Simulation summary

Within r2SCAN, Ag4 Ca3 Pb2 (P-6m2) is found to have a magnetization M of 0.00 μB/atom.

Within r2SCAN+rVV10, K6 S9 Ti2 (P1) is found to have a volume of 26.9 Å3/atom.

Na1 O5 P1 Re1 (C2/c) was studied in r2SCAN, where its E_f equals -2.06 eV/atom.

Within r2SCAN, spinel Mn2FeO4 (I41/amd) is found to have an E_f of -1.94 eV/atom.

Within r2SCAN, copper(III) fluoride (CuF3) (P6322) is found to have an E_f of -1.64 eV/atom.

Sc3Mg2ZrSi4 (Amm2) was studied in r2SCAN, where its E_f equals -0.71 eV/atom.

Ba2 Fe1 O6 Os1 (P63mc) was studied in r2SCAN, where its E_f equals -2.21 eV/atom.

elpasolite K2LiInF6 was studied in PBE0, where its volume equals 14.2 Å3/atom.